Calculated properties

| Crystal | Case | Method | Remark | Energy of reactive adsorption from the gas phase, negative for exothermic adsorption [eV] |
|---|---|---|---|---|
| trisilylamine adsorbate on a bare nickel(111) surface | coverage 1.20 per nm², reacted: split into Si3NH6 (on Ni) and 3 × H (on Ni), 3 Si-H bonds opened | rev-vdW-DF2 | the same calculation in r2SCAN+rVV10 missed its lab check; other products may be lower | -4.99 |
| HBr adsorbed on a clean amorphous HfO₂ surface | coverage 0.84 per nm², reacted: split into Br (on Hf) and H (on O), 1 Br-H bond opened | RPBE-D3//r2SCAN+rVV10 | not checked against measurements; one small patch, and a learned potential made the glass; other products may be lower | -2.26 |
| B₂H₆ on GaN(0001) with the top Ga atoms 75% OH- and 25% H₂O-covered | coverage 0.95 per nm², reacted: split into B2OH6 (with OH from the surface, unbound) and H (on Ga), 1 B-H bond opened | RPBE-D3//r2SCAN+rVV10 | not checked against measurements; the slab has an unscreened polarization field; the surface is metastable, as it has a lower form; other products may be lower | -0.74 |
| InMe3 adsorbed on bare β-Si3N4(10-10) | coverage 0.76 per nm², reacted: split into InCH3 (on N) and 2 × CH3 (on Si), 2 In-C bonds opened | HSE06-D3//r2SCAN+rVV10 | not checked against measurements | -7.56 |
| atomic N adsorbed on hydroxylated monoclinic ZrO2(-111), with 2.3 terminal OH, 2.3 bridging OH and 2.3 H2O per nm² | coverage 0.75 per nm², reacted: NOH2 (with H2O from the surface, on Zr) | r2SCAN+rVV10 | not checked against measurements; other products may be lower | -1.92 |
| SiHMe3 adsorbed on bare wurtzite ZnO(10-10) | coverage 0.75 per nm², reacted: split into SiC3H9 (on O) and H (on Zn), 1 Si-H bond opened | r2SCAN+rVV10 | not checked against measurements; other products may be lower | -1.79 |
| NF₃ on bare hex-La₂O₃(0001) | coverage 0.83 per nm², reacted: split into NO (with O from the surface, on La and O) and 3 × F (on La), 3 F-N bonds opened | ωB97M-V//r2SCAN+rVV10 | not checked against measurements; other products may be lower | -6.77 |
| HBr on hydroxylated α-Al₂O₃(11̄02) (4.1 terminal OH, 4.1 bridging OH per nm²) | coverage 0.82 per nm², reacted: split into Br (on Al) and H (on O), 1 Br-H bond opened | rev-vdW-DF2//r2SCAN+rVV10 | not checked against measurements; other products may be lower | -1.86 |
| Si(OEt)4 adsorbed on bare Ta(110) | coverage 0.81 per nm², reacted: split into SiC6H15O3 (on Ta) and C2H5O (on Ta), 1 Si-O bond opened | r2SCAN+rVV10 | this method missed its lab check; other products may be lower | -4.21 |
| NO/Al(111), clean surface | coverage 0.91 per nm², reacted: split into N (on Al) and O (on Al), 1 N-O bond opened | r2SCAN+rVV10 | this method missed its lab check; other products may be lower | -7.28 |
| B₂H₆/Ti(0001), clean surface | coverage 0.84 per nm², reacted: split into BH2 (on Ti), BH3 (on Ti) and H (on Ti), 3 B-H bonds opened | vdW-DF2 | the same calculation in r2SCAN+rVV10 missed its lab check | -3.45 |
| B2H6 adsorbed on bare θ-TaN(0001), ending in Ta | coverage 1.12 per nm², reacted: split into BH (on Ta), 3 × H (on Ta) and BH2 (on Ta), 5 B-H bonds opened | rev-vdW-DF2 | the same calculation in r2SCAN+rVV10 missed its lab check; the surface is metastable, as it has a lower form | -6.12 |
| MoCl5 adsorbed on α-cristobalite SiO2(101) with 4.9 Si-CH3 per nm² | coverage 0.61 per nm², reacted: split into MoCH3Cl4 (with CH3 from the surface, unbound) and Cl (on Si), 1 Mo-Cl bond opened | r2SCAN+rVV10 | not checked against measurements; other products may be lower | -0.43 |
| OH adsorbed on GaAs(110), with one OH on each top Ga and one H on each top As | coverage 0.74 per nm², reacted: OH2 (with H from the surface, unbound) | HSE06-D3//r2SCAN+rVV10 | not checked against measurements; the surface is metastable, as it has a lower form; other products may be lower | -2.67 |
| C2H5SH* on an otherwise adsorbate-free Re(0001) facet | coverage 0.95 per nm², reacted: split into C2H5S (on Re) and H (on Re), 1 S-H bond opened | vdW-DF2 | the same calculation in r2SCAN+rVV10 missed its lab check; other products may be lower | -1.86 |
| F2 adsorbed on Ge(100)-(2×1), with one OH and one H on each dimer, and every OH on the same side of the row | coverage 0.78 per nm², reacted: split into 2 × F (on Ge), 1 F-F bond opened | HSE06-D3//r2SCAN+rVV10 | not checked against measurements | -6.28 |
| GeH₄ adsorbed on chlorinated rutile TiO₂(110) with 2.6 terminal and 2.6 bridging Cl per nm² | coverage 0.87 per nm², reacted: split into GeH2 (on Cl and O) and H2 (unbound), 2 Ge-H bonds opened and 1 H-H bond formed | HSE06-D3//r2SCAN+rVV10 | not checked against measurements; depends on the slab's thickness; other products may be lower | -0.37 |
| InMe3 adsorbed on bare 4H-SiC(11-20) | coverage 0.93 per nm², reacted: split into InCH3 (on C and Si), CH3 (on Si) and CH3 (on C), 2 In-C bonds opened | ωB97M-V//r2SCAN+rVV10 | the same calculation in r2SCAN+rVV10 missed its lab check; other products may be lower | -5.35 |
| atomic N adsorbed on AlN(0001), with OH on three in four of the top Al atoms and H2O on the rest | coverage 1.00 per nm², reacted: NH (with H from the surface, on O) | r2SCAN+rVV10 | not checked against measurements; the slab has an unscreened polarization field; the surface is metastable, as it has a lower form; other products may be lower | -1.80 |
| clean In₀.₅Ga₀.₅As(110) with adsorbed H₂O₂ | coverage 0.69 per nm², reacted: split into OH (on As) and OH (on Ga), 1 O-O bond opened | RPBE-D3//r2SCAN+rVV10 | the same calculation in r2SCAN+rVV10 missed its lab check; the alloy is an ordered stand-in; other products may be lower | -3.30 |
| SiH(NMe2)3 adsorbed on bare TiN(111), ending in Ti | coverage 1.08 per nm², reacted: split into SiC6H18N3 (on Ti) and H (on Ti), 1 Si-H bond opened | vdW-DF2 | the same calculation in r2SCAN+rVV10 missed its lab check; other products may be lower | -2.79 |
| O₃ on hydroxylated SrO-terminated tetragonal SrTiO₃(001) with 3.3 μ2-OH (Sr–OH–Sr) and 3.3 lattice OH per nm² | coverage 0.83 per nm², reacted: split into O2 (on Sr) and O (on O and Sr), 1 O-O bond opened | rev-vdW-DF2//r2SCAN+rVV10 | not checked against measurements; the real surface's reconstruction is left out; the surface is metastable, as it has a lower form; other products may be lower | -1.21 |
| BCl₃ on clean diamond(100) with an (2×1) reconstruction of unbuckled dimers | coverage 0.99 per nm², reacted: split into BCl2 (on C) and Cl (on C), 1 B-Cl bond opened | HSE06-D3//r2SCAN+rVV10 | the same calculation in r2SCAN+rVV10 missed its lab check; other products may be lower | -2.87 |
| HBr adsorbed on bare rutile GeO2(110) | coverage 0.93 per nm², reacted: split into Br (on Ge) and H (on O), 1 Br-H bond opened | rev-vdW-DF2//r2SCAN+rVV10 | not checked against measurements; depends on the slab's thickness | -1.67 |
| NF3 adsorbed on bare MgO(100) | coverage 0.71 per nm², reacted: split into NF (on Mg and O) and 2 × F (on Mg), 2 F-N bonds opened | rev-vdW-DF2//r2SCAN+rVV10 | not checked against measurements; other products may be lower | -1.57 |
| XeF2 adsorbed on Si(111), with one CH3 on each top Si atom | coverage 0.87 per nm², reacted: split into Xe (unbound), CH3F (with CH3 from the surface, unbound) and F (on Si), 2 Xe-F bonds opened | r2SCAN+rVV10 | not checked against measurements; other products may be lower | -4.73 |
| SiMe3Cl adsorbed on amorphous Ta2O5 with 4.7 OH per nm² | coverage 0.79 per nm², reacted: split into SiC3H9 (on O) and Cl (unbound), 1 Si-Cl bond opened | HSE06-D3//r2SCAN+rVV10 | not checked against measurements; one small patch, and a learned potential made the glass; the surface is metastable, as it has a lower form; other products may be lower | -1.65 |
| CF₂/Ru(101̄0), clean surface | coverage 1.09 per nm², reacted: split into CF (on Ru) and F (on Ru), 1 C-F bond opened | r2SCAN+rVV10 | this method missed its lab check; other products may be lower | -4.49 |
| SiMe4 adsorbed on bare rutile SnO2(110) | coverage 0.78 per nm², reacted: split into SiC3H9 (on O) and CH3O (with O from the surface, unbound), 1 Si-C bond opened | r2SCAN+rVV10 | not checked against measurements; electrons probably enter the slab's conduction band, so it's sensitive to the cell and method; depends on the slab's thickness; other products may be lower | -0.56 |
| NF3 adsorbed on hydroxylated bixbyite In2O3(111), with 3.4 bridging OH per nm² | coverage 0.56 per nm², reacted: split into NO (with O from the surface, on O) and 3 × F (on In), 3 F-N bonds opened | HSE06-D3//r2SCAN+rVV10 | not checked against measurements; other products may be lower | -5.33 |